At the r2SCAN+rVV10 level, Sc3Zr6GaGe7Te in Pmmn shows a mean surface energy of the equilibrium morphology of 0.58 J m⁻², a Wulff area fraction of the main facet family of 71 %, a flatness of the Wulff construction of 4.79, an elongation of the Wulff shape of 1.06, a sphericity Ψ of the equilibrium particle shape of 0.61 and a formation energy at a particle size of 5 nm of -0.796 eV/atom. At the r2SCAN level, BaAl2Si2O8 in P-3 shows a mean surface energy of the equilibrium morphology of 0.84 J m⁻², a Wulff area fraction of the main facet family of 69 %, a flatness of the Wulff construction of 1.54, an elongation of the Wulff shape of 1, a sphericity Ψ of the equilibrium particle shape of 0.83 and a formation energy at a particle size of 5 nm of -3.161 eV/atom. At the r2SCAN+rVV10 level, AuInTe2 in I-42d, No. 122 shows a mean surface energy of the equilibrium morphology of 0.33 J m⁻², a flatness of the Wulff construction of 1, an elongation of the Wulff shape of 1.29, a sphericity Ψ of the equilibrium particle shape of 0.91 and a formation energy at a particle size of 5 nm of -0.154 eV/atom. According to r2SCAN, CaV2O6 in C2/m has a mean surface energy of the equilibrium morphology of 0.50 J m⁻², a Wulff area fraction of the main facet family of 52 %, a flatness of the Wulff construction of 1.01, an elongation of the Wulff shape of 1.37, a sphericity Ψ of the equilibrium particle shape of 0.84 and a formation energy at a particle size of 5 nm of -2.754 eV/atom. According to r2SCAN, Bi4Ge3O12 in I-43d has a mean surface energy of the equilibrium morphology of 0.77 J m⁻², a flatness of the Wulff construction of 1, an elongation of the Wulff shape of 1, a sphericity Ψ of the equilibrium particle shape of 0.91 and a formation energy at a particle size of 5 nm of -1.504 eV/atom. According to r2SCAN, K2NiF4-type Ba2RuO4 in I4/mmm, No. 139 has a mean surface energy of the equilibrium morphology of 0.68 J m⁻², a Wulff area fraction of the main facet family of 48 %, a flatness of the Wulff construction of 1.66, an elongation of the Wulff shape of 1, a sphericity Ψ of the equilibrium particle shape of 0.82 and a formation energy at a particle size of 5 nm of -2.204 eV/atom. At the r2SCAN level, Ni3Ir2Cu2Pb in P4/nmm, No. 129 shows a mean surface energy of the equilibrium morphology of 0.71 J m⁻², a Wulff area fraction of the main facet family of 73 % and an elongation of the Wulff shape of 1. According to r2SCAN, Li2Ti2As2O in I4/mmm (face: (0 0 1)) has a mean surface energy of the equilibrium morphology of 0.69 J m⁻², a Wulff area fraction of the main facet family of 54 %, a flatness of the Wulff construction of 2.39, an elongation of the Wulff shape of 1, a formation energy at a particle size of 5 nm of -1.360 eV/atom and a proportion of the equilibrium crystal habit covered by {001} faces of 54 %. According to r2SCAN, ThCo3 in Cmcm, No. 63 has a mean surface energy of the equilibrium morphology of 1.69 J m⁻², a Wulff area fraction of the main facet family of 38 %, a flatness of the Wulff construction of 1.04, an elongation of the Wulff shape of 1.04, a sphericity Ψ of the equilibrium particle shape of 0.95 and a formation energy at a particle size of 5 nm of 0.175 eV/atom.